bare wurtzite ZnO(10-10) surface, surface Zn atom (bonded to 3 O, and to Cl of the adsorbate; level with the adsorbate-free surface's top heavy atom; one of 2 alike) beside the adsorbed product of the step MoO2Cl2 → MoO2Cl* + Cl*, θ = 0.75 nm⁻²
functional: r2SCAN on r2SCAN+rVV10 geometries
remark: the product may have lower forms
ground-state Bader charge of Zn: 1.26 e
Bader charge of Zn with the core hole (hole charge included): 1.82 e
full span of initial-state Zn 2p3/2 XPS shifts within the set of like atoms (highest − lowest): 0.06 eV

GaSb in #216, Zn_Ga at the (111) intrinsic stacking fault, net charge -1 e
functional: r²SCAN
Bader charge of Zn at the site nearest the fault plane: 0.34 e
shortest interatomic distance from Zn at the site adjacent to the fault plane (closest site): 2.623 Å
Bader charge on Zn in the bulk-like region far from the fault: 0.33 e
shortest interatomic distance to Zn at a site far from the fault: 2.617 Å